| crystal | system | theory | remark | result |
|---|---|---|---|---|
| non-crystalline TiO₂ with 4.1 surface OH groups per square nanometer | reaction O-H* + Hf(OtBu)4 → O-Hf(OtBu)3* + tBuOH (Hf(OtBu)4 = tetrakis(tert-butoxo)hafnium), supercell area 1.46 nm², p_gas = 10 Pa | transition-state theory on HSE06-D3(BJ)//r²SCAN+rVV10 | r2SCAN+rVV10 missed its lab check on sticking probabilities; an upper limit; no saddle was found; one patch of a glass that a learned potential made; the path is probably at a poor site | decadic logarithm of the reaction probability per incident molecule at 250 °C 0.0 |
| the reaction AlH(N(CH3)2)* → Al(N(CH3)2)* + H* on Al/Ni-terminated NiAl(110) | - | optB88-vdW//rev-vdW-DF2 | the same calculation in rev-vdW-DF2 missed its lab check | energy barrier for the surface reaction from the adsorbed initial state 0.41 eV |